First-principles data

Q: What does r2SCAN give for ordered Ge1.5Si0.5C (space group P1)?
A: The DOS within ~0.4 eV of EF is 0.066 states/eV per atom.

Q: What does PBEsol give for a neutral nickel-site vacancy (V_Ni) (next to 4 Mo and 8 Pt) in MoPt4Ni3 (space group C2/m) (32-atom host supercell) (remark: doubtful: it relaxed to a cell whose proportions differ from the given one's by over 8%)?
A: The DOS within ~0.4 eV of EF is 1.360 states/eV per atom, the spin polarization near the Fermi level is -8.14 %, the total magnetization of the cell is 1.995 Bohr magnetons and the highest spin moment of any atom is 0.235 Bohr magnetons.

Task: estimate the r2SCAN result for a strontium atom occupying a barium lattice site (Sr_Ba) in BaRh2Zn2 (space group I4/mmm) (on 1 of 5 sublattice sites).
Answer: DOS within ~0.4 eV of EF 0.486 states/eV per atom

Task: estimate the r²SCAN+SOC result for MgV6P4 (space group P-6m2).
Answer: DOS within ~0.4 eV of EF 0.792 states/eV per atom

Task: estimate the SOGGA11 result for a hafnium atom occupying an yttrium lattice site (Hf_Y) in cubic Laves phase YCo2 (space group Fd-3m) (on 1 of 8 sublattice sites).
Answer: DOS within ~0.4 eV of EF 1.371 states/eV per atom, spin polarization near the Fermi level -47.14 %, total magnetization of the cell 13.88 Bohr magnetons and highest spin moment of any atom 1.020 Bohr magnetons

Task: estimate the LDA result for Ba2AuCu (space group Pmc21).
Answer: DOS within ~0.4 eV of EF 0.628 states/eV per atom

Task: estimate the r2SCAN result for an aluminum atom occupying a gallium lattice site (Al_Ga) in Y3NiIn2Ga3 (space group P31m) (on 1 of 9 sublattice sites).
Answer: DOS within ~0.4 eV of EF 0.363 states/eV per atom

Task: estimate the r2SCAN result for CaCdZn2 (space group P21/m).
Answer: DOS within ~0.4 eV of EF 0.497 states/eV per atom

Task: estimate the HSE06 result for TaNbW6 (space group P4/mmm).
Answer: DOS within ~0.4 eV of EF 0.336 states/eV per atom

Task: estimate the vdW-DF-cx result for WNi7 (space group P-6m2).
Answer: DOS within ~0.4 eV of EF 1.282 states/eV per atom

Q: What does r2SCAN give for a neutral B interstitial in WRuCo2 (space group P4/mmm) (32-atom cell)?
A: The DOS within ~0.4 eV of EF is 0.646 states/eV per atom, the spin polarization near the Fermi level is -12.17 %, the total magnetization of the cell is 9.361 Bohr magnetons and the highest spin moment of any atom is 0.893 Bohr magnetons.

Q: What does r2SCAN give for a neutral oxygen-site vacancy (V_O) (next to 1 Fe) in LiFePb2O6 (space group R3) (40-atom host supercell)?
A: The DOS within ~0.4 eV of EF is 0.196 states/eV per atom, the spin polarization near the Fermi level is -34.33 %, the total magnetization of the cell is 8.26 Bohr magnetons and the highest spin moment of any atom is 2.902 Bohr magnetons.

Task: estimate the WC result for Sr4Ni4SbAs3N2 (space group P1).
Answer: DOS within ~0.4 eV of EF 0.620 states/eV per atom

Q: What does HSE12s give for Ti2Ni-type Hf2Rh?
A: The DOS within ~0.4 eV of EF is 0.674 states/eV per atom.

Q: What does HSE06 give for BaLaGe2 (space group Cmcm)?
A: The DOS within ~0.4 eV of EF is 0.562 states/eV per atom.

Task: estimate the r²SCAN-L result for a neutral S vacancy (site 1 of 3) in TaW3S3Se5 (space group Pm) (24-atom cell).
Answer: DOS within ~0.4 eV of EF 0.196 states/eV per atom